DFT results

crystal & space group & system & method & remark & result \\
\hline
trigonal In₂Ti₆O(101̄0) slab & P3̄m1 & film thickness 5.1 Å & PBEsol+DMFT & - & largest screened d-shell local moment in the paramagnetic phase 0.546 μB; maximum equal-time d-shell moment 1.729 μB; quasiparticle mass enhancement 1/Z 1.528 \\
cubic Fe₁₃Ge₃ & Pm3̄m & - & PBEsol+DMFT & - & largest screened d-shell local moment in the paramagnetic phase 2.422 μB; maximum equal-time d-shell moment 2.651 μB \\
tetragonal WCaO₄ & I4₁/a & Ru(Ca), 25% Ru-doped & PBEsol+DMFT & - & largest screened d-shell local moment in the paramagnetic phase 3.703 μB; maximum equal-time d-shell moment 3.743 μB \\
trigonal CrTaN(101̄0) slab & P31m & film thickness 8.7 Å & PBEsol+DMFT & - & largest screened d-shell local moment in the paramagnetic phase 2.992 μB; maximum equal-time d-shell moment 3.342 μB \\
Ru2CuAl3 & - & (010) film, about 12 Å thick ({110} on the underlying cubic axes), with Ir for the outermost Ru & PBEsol+DMFT & - & largest screened d-shell local moment in the paramagnetic phase 0.066 μB; maximum equal-time d-shell moment 1.347 μB; quasiparticle mass enhancement 1/Z 1.038 \\
wolframite-type MoMgO₄ & - & P(O) (next to 1 Mg and 2 Mo), 6.25% P-doped & PBEsol+DMFT & - & largest screened d-shell local moment in the paramagnetic phase 0.873 μB; maximum equal-time d-shell moment 1.661 μB \\
cubic ZnNiCoZr & F4̄3m & - & PBEsol+DMFT & - & largest screened d-shell local moment in the paramagnetic phase 0.389 μB; maximum equal-time d-shell moment 1.439 μB \\
tetragonal PtIr₂ & I4/mmm & Ni(Pt), substituted fraction x = 1/9 & PBEsol+DMFT & - & largest screened d-shell local moment in the paramagnetic phase 0.315 μB; maximum equal-time d-shell moment 1.057 μB \\
cubic InTi₃N & Pm3̄m & Ca(In), substituted fraction x = 1/8 & PBEsol+DMFT & - & largest screened d-shell local moment in the paramagnetic phase 0.273 μB; maximum equal-time d-shell moment 1.627 μB \\
Ca2RhAl & R3m & - & PBEsol+DMFT & - & largest screened d-shell local moment in the paramagnetic phase 0.000 μB; maximum equal-time d-shell moment 0.992 μB; quasiparticle mass enhancement 1/Z 1.016 \\
triclinic VMoS₃Se & P1 & - & PBEsol+DMFT & - & largest screened d-shell local moment in the paramagnetic phase 0.287 μB; maximum equal-time d-shell moment 1.804 μB \\
tetragonal NiCo₂Ir₁₂ & I4/m & - & PBEsol+DMFT & - & largest screened d-shell local moment in the paramagnetic phase 0.627 μB; maximum equal-time d-shell moment 1.605 μB; quasiparticle mass enhancement 1/Z 1.314 \\
tetragonal Mn₃Ta₂Hf & P4/mmm & - & PBEsol+DMFT & - & largest screened d-shell local moment in the paramagnetic phase 0.223 μB; maximum equal-time d-shell moment 1.808 μB; quasiparticle mass enhancement 1/Z 1.326 \\
VCo8 & I4/mmm & (110) surface, 10.4 Å film & PBEsol+DMFT & - & largest screened d-shell local moment in the paramagnetic phase 0.952 μB; maximum equal-time d-shell moment 1.860 μB; quasiparticle mass enhancement 1/Z 2.310 \\
tetragonal Sn₄CoMn(100) slab & I422 & film thickness 12.9 Å & PBEsol+DMFT & - & largest screened d-shell local moment in the paramagnetic phase 3.244 μB; maximum equal-time d-shell moment 3.437 μB \\
tetragonal MnCaSb₂ & P4/nmm & Mn(Sb)× (4-fold site), 32-atom simulation cell & PBEsol+DMFT & not the ground state & largest screened d-shell local moment in the paramagnetic phase 3.933 μB; maximum equal-time d-shell moment 3.985 μB \\
Gd2CoAl4Ge2 & I4/mmm & (001) surface, 9.7 Å film & PBEsol+DMFT & - & largest screened d-shell local moment in the paramagnetic phase 0.072 μB; maximum equal-time d-shell moment 1.311 μB; quasiparticle mass enhancement 1/Z 1.038 \\
trigonal Nb₆Mg₃O₁₁ & P3̄m1 & - & PBEsol+DMFT & - & largest screened d-shell local moment in the paramagnetic phase 0.041 μB; maximum equal-time d-shell moment 1.511 μB \\
Ni₂Si & - & (100) surface slab, about 8 Å thick, with cobalt in place of the outermost nickel & PBEsol+DMFT & - & largest screened d-shell local moment in the paramagnetic phase 0.608 μB; maximum equal-time d-shell moment 1.469 μB; quasiparticle mass enhancement 1/Z 1.795 \\
hexagonal FeVSb & P6₃/mmc & - & PBEsol+DMFT & - & largest screened d-shell local moment in the paramagnetic phase 0.910 μB; maximum equal-time d-shell moment 2.127 μB; quasiparticle mass enhancement 1/Z 1.951 \\
Ru3Co3Ni2Al4 & P2/m & (100) surface, 6.1 Å film & PBEsol+DMFT & - & largest screened d-shell local moment in the paramagnetic phase 0.879 μB; maximum equal-time d-shell moment 1.543 μB; quasiparticle mass enhancement 1/Z 1.992 \\
tetragonal ZnCo₃Sc₄ & P4/mmm & - & PBEsol+DMFT & - & largest screened d-shell local moment in the paramagnetic phase 0.272 μB; maximum equal-time d-shell moment 1.453 μB \\
TaCo2 & Fd-3m & - & PBEsol+DMFT & - & largest screened d-shell local moment in the paramagnetic phase 0.234 μB; maximum equal-time d-shell moment 1.477 μB \\
MnNi5 & Cmmm & (100) surface, 5.2 Å film & PBEsol+DMFT & - & largest screened d-shell local moment in the paramagnetic phase 3.955 μB; maximum equal-time d-shell moment 4.034 μB \\